Computed values

| crystal | symmetry | method | ion-clamped dielectric constant |
|---|---|---|---|
| KV3O7 | C2/m | HSE06, on the structure from r2SCAN | 4.86 |